Formula	Space group	Case	Method	Remark	Result
LaPd$_{5}$P	P4/mmm, No. 123	arsenic atom occupying a phosphorus lattice site, 1 in 4	vdW-DF3-opt1	-	electronic density of states near the Fermi level (within about 0.4 eV) 0.370 states/eV per atom
Y3Ta6ON11	Cm	far pair	vdW-DF-cx	-	electronic density of states near the Fermi level (within about 0.4 eV) 0.227 states/eV per atom
Y$_{5}$Al$_{3}$C$_{4}$	P4/mbm, No. 127	phosphorus atom occupying a carbon lattice site (next to 1 Al), 1 in 16	hybrid DFT (HSE06)	-	electronic density of states near the Fermi level (within about 0.4 eV) 0.230 states/eV per atom
CaPdAlSi$_{2}$	I-4m2, No. 119	-	SCAN+rVV10	-	electronic density of states near the Fermi level (within about 0.4 eV) 0.200 states/eV per atom
palladium silicide	P31m, No. 157	-	DFT (r2SCAN)	-	electronic density of states near the Fermi level (within about 0.4 eV) 0.201 states/eV per atom
La$_{3}$Ir$_{3}$Ga$_{2}$	P2$_{1}$/m, No. 11	neutral antisite gallium on the iridium sublattice (8-fold site), 32-atom cell	SOGGA	-	electronic density of states near the Fermi level (within about 0.4 eV) 0.674 states/eV per atom
Sr$_{2}$AgGa	Amm2, No. 38	potassium atom occupying a strontium lattice site (next to 4 Ag and 3 Ga), 1 in 12	hybrid DFT (HSE06)	-	electronic density of states near the Fermi level (within about 0.4 eV) 0.625 states/eV per atom
CaScGa	P4/nmm, No. 129	-	HISS	doubtful: the average over energy may be far from the value at the Fermi level itself, and can even change the other way	electronic density of states near the Fermi level (within about 0.4 eV) 0.329 states/eV per atom
Mg$_{2}$GaGe	P2$_{1}$/m, No. 11	-	SG4	-	electronic density of states near the Fermi level (within about 0.4 eV) 0.268 states/eV per atom
Sn$_{2}$In$_{3}$AuS$_{8}$	R3m, No. 160	neutral sulfur-site vacancy (next to 3 In and 1 Sn), 28-atom cell	DFT (PBEsol)	-	electronic density of states near the Fermi level (within about 0.4 eV) 0.118 states/eV per atom
Ca$_{2}$HfPt$_{4}$Ga$_{3}$	P-4m2, No. 115	neutral interstitial carbon, 30-atom cell	optB88-vdW	-	electronic density of states near the Fermi level (within about 0.4 eV) 0.405 states/eV per atom
Hf2VCN2	P3m1	-	r2SCAN+SOC	-	electronic density of states near the Fermi level (within about 0.4 eV) 0.384 states/eV per atom
TaIr$_{7}$	Fm-3m, No. 225	neutral interstitial carbon, 32-atom cell	OFR2	-	electronic density of states near the Fermi level (within about 0.4 eV) 0.713 states/eV per atom
TiRh3	Pm-3m	Sb substituting for Rh, 1 in 24	DFT (r2SCAN)	-	electronic density of states near the Fermi level (within about 0.4 eV) 0.725 states/eV per atom
Ta$_{3}$Si$_{2}$	P4/mbm, No. 127	-	DFT (LDA)	-	electronic density of states near the Fermi level (within about 0.4 eV) 0.538 states/eV per atom
Hf$_{2}$TaSe$_{3}$Te$_{3}$	P3m1, No. 156	neutral hafnium-site vacancy (next to 6 Te), 36-atom cell	rVV10	-	electronic density of states near the Fermi level (within about 0.4 eV) 0.490 states/eV per atom
Zr$_{3}$NiAuCuAl$_{3}$	P3, No. 143	-	MS-B86bl	-	electronic density of states near the Fermi level (within about 0.4 eV) 0.503 states/eV per atom
L12 TaCo$_{3}$	Pm-3m, No. 221	sodium atom occupying a tantalum lattice site, 1 in 8	DFT (PBEsol)	-	electronic density of states near the Fermi level (within about 0.4 eV) 1.310 states/eV per atom
Mg$_{4}$Au$_{2}$Ag$_{3}$	P-3m1, No. 164	mercury atom occupying a silver lattice site (14-fold site), 1 in 12	DFT (PBEsol)	doubtful	electronic density of states near the Fermi level (within about 0.4 eV) 0.262 states/eV per atom
Mg$_{8}$RuRh$_{3}$Ir$_{2}$Au$_{2}$	Pm, No. 6	-	DFT (PBEsol)	-	electronic density of states near the Fermi level (within about 0.4 eV) 0.589 states/eV per atom; energy relative to the composition-weighted average of Mg$_{4}$Rh$_{2}$IrAu and Mg$_{4}$Ru$_{2}$IrAu in their R-3m forms 0.863 meV/atom
Zr$_{6}$InAl	Pm-3, No. 200	neutral antisite aluminum on the indium sublattice, 32-atom cell	rMS-RPBEl	-	electronic density of states near the Fermi level (within about 0.4 eV) 1.121 states/eV per atom
Ti3Nb3Ge4	C2	Si substituting for Ge (site 1 of 3), 1 in 12	N12	-	electronic density of states near the Fermi level (within about 0.4 eV) 0.489 states/eV per atom
NbNiB	P-62m, No. 189	cobalt atom occupying a nickel lattice site, 1 in 9	vdW-DF2	-	electronic density of states near the Fermi level (within about 0.4 eV) 0.613 states/eV per atom; degree of spin polarisation around E$_{F}$ -2.37 %; total spin moment m$_{s}$ of the cell 0.919 μ_B; largest local magnetic moment (spin contribution) 0.679 μ_B
ThCuAsO	P4/nmm, No. 129	yttrium atom occupying a thorium lattice site, 1 in 8	DFT (PBEsol)	-	electronic density of states near the Fermi level (within about 0.4 eV) 0.124 states/eV per atom
La$_{2}$Au$_{3}$Cu	Pmm2, No. 25	neutral antisite lanthanum on the gold sublattice (next to 3 Au), 24-atom cell	DFT (r2SCAN)	-	electronic density of states near the Fermi level (within about 0.4 eV) 0.715 states/eV per atom
B1 plutonium monosulfide	-	phosphorus atom occupying a sulfur lattice site, 1 in 16	DFT (LDA)	-	electronic density of states near the Fermi level (within about 0.4 eV) 2.814 states/eV per atom; degree of spin polarisation around E$_{F}$ 86.55 %; total spin moment m$_{s}$ of the cell 86.32 μ_B; largest local magnetic moment (spin contribution) 4.773 μ_B
Ba$_{5}$Ge$_{2}$Bi	Fmmm, No. 69	-	DFT (r2SCAN)	-	electronic density of states near the Fermi level (within about 0.4 eV) 0.430 states/eV per atom
LaPt$_{4}$Ag	F-43m, No. 216	zinc atom occupying a silver lattice site, 1 in 8	DFT (r2SCAN)	-	electronic density of states near the Fermi level (within about 0.4 eV) 0.530 states/eV per atom
Au$_{6}$Ag	P4/mmm, No. 123	-	SG4	-	electronic density of states near the Fermi level (within about 0.4 eV) 0.254 states/eV per atom
zirconium ditelluride	P6$_{3}$mc, No. 186	yttrium atom occupying a zirconium lattice site, 12.5% Y	HSE06+D3(BJ)	-	electronic density of states near the Fermi level (within about 0.4 eV) 0.170 states/eV per atom
Y$_{2}$Sc$_{2}$O	P4/mmm, No. 123	neutral scandium-site vacancy (14-fold site), 30-atom cell	DFT (PBEsol)	-	electronic density of states near the Fermi level (within about 0.4 eV) 1.176 states/eV per atom
Ca2Pd9Sb4	P-3m1	neutral Ca vacancy, 45-atom cell	hybrid DFT (HSE06)	-	electronic density of states near the Fermi level (within about 0.4 eV) 0.370 states/eV per atom